First-principles data

metal–insulator–metal stack of a-Al2O3 between Mo(110) electrodes, with 6.2 more O atoms per nm², at interface 1 by DFT (r2SCAN) (remark: one small model of the interface; the same calculation in HSE06 failed its lab check) → electron Schottky barrier height at the metal/oxide interface 1.46 eV
TiN/a-Ta2O5/TiN metal–insulator–metal (MIM) stack with (001) electrode faces, at interface 2 by hybrid DFT (HSE06) (remark: one small model of the interface; this method failed its lab check) → electron Schottky barrier height at the metal/oxide interface 0.82 eV
TiN/a-ZrO2/TiN metal–insulator–metal (MIM) stack with (001) electrode faces, at interface 1 by DFT-PBEsol (remark: one small model of the interface; the same calculation in HSE06 failed its lab check) → electron Schottky barrier height at the metal/oxide interface 0.66 eV
metal–insulator–metal stack of a-SiO2 between Ru(0001) electrodes, with 1.1 more O atoms per nm², at interface 2 by LAK (remark: one small model of the interface; the same calculation in HSE06 failed its lab check) → electron Schottky barrier height at the metal/oxide interface 2.71 eV
platinum-electrode MIM stack, Pt(111)/a-HfO2/Pt(111), at interface 2 by DFT-PBEsol (remark: one small model of the interface; the same calculation in HSE06 failed its lab check) → electron Schottky barrier height at the metal/oxide interface 2.53 eV
metal–insulator–metal stack of a-SiO2 between TaN(001) electrodes, with 4.0 more O atoms per nm², at interface 1 by DFT (r2SCAN) (remark: one small model of the interface; the same calculation in HSE06 failed its lab check) → electron Schottky barrier height at the metal/oxide interface 3.01 eV
metal–insulator–metal stack of a-Al2O3 between TaN(001) electrodes, with 4.8 more O atoms per nm², at interface 2 by DFT (r2SCAN) (remark: one small model of the interface; the same calculation in HSE06 failed its lab check) → electron Schottky barrier height at the metal/oxide interface 1.77 eV
stack of monoclinic HfO2(010) between W(110) electrodes, at interface 2 by LAK (remark: one small model of the interface; the same calculation in HSE06 failed its lab check) → electron Schottky barrier height at the metal/oxide interface 1.60 eV
platinum-electrode MIM stack, Pt(111)/a-ZrO2/Pt(111), at interface 2 by DFT-PBEsol (remark: one small model of the interface; the same calculation in HSE06 failed its lab check) → electron Schottky barrier height at the metal/oxide interface 2.27 eV
metal–insulator–metal stack of a-HfO2 between TiN(111) electrodes, with 5.2 more O atoms per nm², at interface 2 by DFT-PBEsol (remark: one small model of the interface; the same calculation in HSE06 failed its lab check) → electron Schottky barrier height at the metal/oxide interface 0.54 eV
TaN/a-HfO2/TaN metal–insulator–metal (MIM) stack with (001) electrode faces, at interface 1 by hybrid DFT (HSE06) (remark: one small model of the interface; this method failed its lab check) → electron Schottky barrier height at the metal/oxide interface 1.29 eV
stack of monoclinic HfO2(001) between TaC(001) electrodes, at interface 2 by hybrid DFT (HSE06) (remark: one small model of the interface; this method failed its lab check) → electron Schottky barrier height at the metal/oxide interface 0.99 eV
Ti3AlC/a-HfO2/Ti3AlC metal–insulator–metal (MIM) stack with (001) electrode faces, at interface 2 by hybrid DFT (HSE06) (remark: one small model of the interface; run without spin; this method failed its lab check) → electron Schottky barrier height at the metal/oxide interface 0.87 eV
stack of monoclinic HfO2(010) between Mo(110) electrodes with 5.6 more O per nm², at interface 1 by DFT (r2SCAN) (remark: one small model of the interface; the same calculation in HSE06 failed its lab check) → electron Schottky barrier height at the metal/oxide interface 1.32 eV
stack of orthorhombic Hf0.5Zr0.5O2 between W(001) electrodes, at interface 2 by hybrid DFT (HSE06) (remark: one small model of the interface; this method failed its lab check) → electron Schottky barrier height at the metal/oxide interface 1.59 eV
platinum-electrode MIM stack, Pt(111)/a-SiO2/Pt(111), at interface 2 by LAK (remark: one small model of the interface; run without spin; the same calculation in HSE06 failed its lab check) → electron Schottky barrier height at the metal/oxide interface 3.38 eV
metal–insulator–metal stack of a-Al2O3 between W(110) electrodes, with 6.2 more O atoms per nm², at interface 1 by LAK (remark: one small model of the interface; the same calculation in HSE06 failed its lab check) → electron Schottky barrier height at the metal/oxide interface 1.11 eV